crystal & case & theory & remark & Cu 2p3/2 binding energy (referenced to the Fermi level, calibrated to one measured line) [eV] & Cu 2p3/2 BE shift from the substrate signal [eV] & Cu 2p3/2 CLS in the initial-state approximation, relative to the substrate peak [eV] & final-state component of the Cu 2p3/2 CLS (referenced to the substrate line) [eV] \\
\hline
bare (111)-oriented copper surface & surface Cu atom (bonded to 9 Cu, and to Ni of the adsorbate; level with the adsorbate-free surface's top heavy atom; one of 3 alike) beside the adsorbed product of the step Ni(CO)4 → Ni(CO)3* + CO*, θ = 1.14 nm⁻² & r2SCAN ΔSCF on r2SCAN+rVV10 geometries & its lab check passed, but had no case like this; the product may have lower forms & 932.63 & -0.17 & -0.19 & 0.02 \\